DFT results

Pt₂S₃ (R-3m) by the Boltzmann equation for a metal (on r²SCAN's electron-phonon coupling, with PBEsol's spin-orbit correction) => electrical resistivity of a square nanowire 8 nm wide at room temperature (r2SCAN, with any SOC correction) 62.1 μΩ-cm, Drude relaxation time at room temperature (r2SCAN, with any spin-orbit correction) 10.9 fs, ratio of the largest to the smallest principal resistivity 188.20, phonon contribution to the resistivity at room temperature along the best-conducting axis 46.76 μΩ-cm
Fe₃Co₄Ge(112) slab (P4/mmm) by r²SCAN => work function Φ 4.80 eV
Rb₂CuBr₅(100) slab (I4mm) by r²SCAN+rVV10 => ionization energy 6.31 eV
InGeSe3 (P-31m) by HSE => theoretical min. direct gap 1.93 eV, theoretical band-gap energy (incl. SOC) 1.76 eV, ρ 4.93 g/cc, formation energy ΔEcp relative to the most competing phases -11 meV per atom
Ca₂Si₅N₈ (Cc) by HSE06, on the structure from r²SCAN => HSE06 electronic dielectric constant 3.92
SrAg₅ (P6/mmm) by r²SCAN => modulus of elasticity in shear 26 GPa, Young's modulus 69 GPa
SrBi₂O₆ (P-31m) by r²SCAN, without spin-orbit coupling, at 300 K => electron density-of-states effective mass 0.43 m_e, density of states effective mass of holes mdh 8.60 m_e
KAl₂Ge₂ (I4/mmm) by Meep, on r²SCAN => photomask dense-line image contrast 92.7 %, two-pitch best-focus delta of the mask 17.9 nm
Rh2Se3 (R-3m) by r²SCAN+rVV10 => ρ 7.87 g/cc, formation energy ΔEcp relative to the most competing phases 132 meV per atom, crystal binding energy relative to isolated atoms 4.34 eV atom⁻¹, total DOS at the Fermi energy 0.47 per eV per atom
TlLaTe₂ (R-3m) by r²SCAN+rVV10 => modulus of elasticity in shear 18 GPa, Young's modulus 46 GPa
NbVC2 (R-3m) by r²SCAN => average volume per atom 10.1 Å³/atom
Sr₂Zn₃(PO₄)₂(TeO₃)₂ (P2₁/c) by r²SCANh => formation enthalpy -2.21 eV atom⁻¹